Computed values

Crystal; Symmetry; Method; Volume [A^3/atom]
BeCd3Se2Te2; Pmm2; GGA-PBEsol; 28